When the (010) Li₄Ca₃Si₂N₆ surface (C2/m, no. 12) is calculated with r²SCAN, the γ_surf is 1.1 J/m^2.
When chalcopyrite CuBSe₂ (I4̄2d, no. 122) is calculated with r²SCAN+rVV10, the bulk modulus B is 101 GPa.
When NaVN₂ (R3, no. 146) is calculated with r²SCAN, the formation enthalpy is -0.9 eV atom⁻¹.
When Ba₂GaTaO₆ (P3̄m1, no. 164) is calculated with HSE06, the calculated E_gap is 5.3 eV.
When CsZr₃Te₂ (P4/nmm, no. 129) is calculated with rev-vdW-DF2, the exfoliation energy is 10.4 meV/Å^2.
When the (110) YZrCN surface (P4/mmm, no. 123) is calculated with r²SCAN, the WF is 3.1 eV.
When the (110) surface of HfCr2 (Fd-3m) is calculated with r²SCAN, the γ_surf is 2.2 J/m^2.
We ran r²SCAN+rVV10 on La₃InTe₂ (Immm, no. 71) and found that its calculated density is 6.34 g/cm³, its energy relative to competing phases is 26 meV atom⁻¹, its atomisation energy per atom is 4.82 eV atom⁻¹ and its density of states at the Fermi energy is 0.30 per eV per atom.
When Ga2SbSe2 (R-3m) is calculated with r²SCAN+D4, the calculated E_gap is 0.0 eV.
We ran optB86b-vdW on Cs₂La₂AsS₂ (R3̄m, no. 166) and found that its formation enthalpy is -1.6 eV atom⁻¹.
We ran r²SCAN+U on FeGa₃O₆ (P2₁/m, no. 11) and found that its atomic volume is 11 Å³ per atom.
When AlB₃₁N₃₂ (P4̄3m, no. 215) is calculated with HSE06, the formation enthalpy is -1.3 eV atom⁻¹.
When PdPtAl₄ (P4/mmm, no. 123) is calculated with r²SCAN, the atomic volume is 17 Å³ per atom.
When TiV₂Tc₂Co (P4₂/mmc, no. 131) is calculated with r²SCAN, the formation enthalpy is -0.2 eV atom⁻¹.
We ran r²SCAN on Au2InGaAlSn (P-4m2) and found that its formation enthalpy is -0.2 eV atom⁻¹.
We ran r²SCAN on RuIr₂Zn₉ (I4/mmm, no. 139) and found that its atomic volume is 14 Å³ per atom.
We ran r²SCAN+rVV10 on ilmenite-type lithium metaarsenate and found that its calculated density is 4.61 g/cm³, its energy relative to competing phases is -55 meV atom⁻¹ and its atomisation energy per atom is 4.42 eV atom⁻¹. Experimentally, LiAsO3 (C2/c) has a density of 3.66 g/cm³ (single crystal, pycnometry).
When MnSiTe₃ (P3̄1c, no. 163) is calculated with r²SCAN, the formation enthalpy is -0.2 eV atom⁻¹.
When rubidium bichromate (C2/c, no. 15) is calculated with DD-r²SCANH with spin-orbit coupling, the calculated E_gap is 6.3 eV.
When the (210) nickel sulphide surface (P4₂/m, no. 84) (no spin) is calculated with r²SCAN, the γ_surf is 0.9 J/m^2.
When Pt₇RhO₁₅F (P3₁, no. 144) is calculated with B3LYP, the atomic volume is 10 Å³ per atom.
We ran r²SCAN on In₆MoO₁₂ (R3̄, no. 148) and found that its calculated density is 6.94 g/cm³, its energy relative to competing phases is 32 meV atom⁻¹ and its atomisation energy per atom is 4.72 eV atom⁻¹.
We ran r²SCAN on the (0001) magnesium hafnate surface (R3c, no. 161) (remark: may be polar) and found that its γ_surf is 1.9 J/m^2.
We ran r²SCAN+rVV10 on the (010) Ba₃Sn(PF₆)₈ surface (Cm, no. 8) and found that its γ_surf is 0.2 J/m^2.
We ran DD-RSH-CAM with spin-orbit coupling on YCuSe₂ (P3m1, no. 156) and found that its calculated E_gap is 2.1 eV.
We ran r²SCAN+rVV10 on scandium(III) nitride (P6₃/mmc, no. 194) (no spin) and found that its calculated Eg (direct) is 1.26 eV. When ScN (rock-salt, Fm-3m) is measured, the smallest direct gap is 2.1 eV.
When niobium digermanide (Cmcm, no. 63) is calculated with r²SCAN, the calculated density is 7.86 g/cm³, the atomisation energy per atom is 4.90 eV atom⁻¹ and the density of states at the Fermi energy is 0.507 per eV per atom. In the lab, NbGe2 (CrSi2 type, P6222) shows a density of 8.295 g/cm³ (X-ray density).
When Ga₂SiO₅ (Pnnm, no. 58) is calculated with HSE06, the calculated E_gap is 5.4 eV.
When the (100) HfTa₂Nb₂W₁₂Os₂ surface (Cmmm, no. 65) is calculated with r²SCAN, the WF is 3.0 eV.
We ran r²SCAN on the (001) Ag₂UW₂O₁₀ surface (Pnma, no. 62) (another cut) and found that its γ_surf is 0.5 J/m^2.
We ran r²SCAN on the (112̄0) ScCuBe₃Zn surface (P6̄m2, no. 187) and found that its γ_surf is 1.9 J/m^2.
We ran r²SCANh on IrTa7Nb7ReO40 (P1) and found that its atomic volume is 18 Å³ per atom.